Simulation summary

Cu (Fm-3m), cleavage through a sheet of Au on Cu sites in the (111) plane, 4.52 Au per nm² or 1 per 4 primitive cells of the plane, neutral cell, cut between atomic planes 2.06 Å apart | r2SCAN (remark: not checked against measurements) | change in work of separation per Au solute atom vs. the undoped crystal, without surface relaxation: -0.56 eV | σ_max of the rigid traction–separation curve: 19.5 GPa | relative change in peak traction with respect to the pure crystal: -12.2 %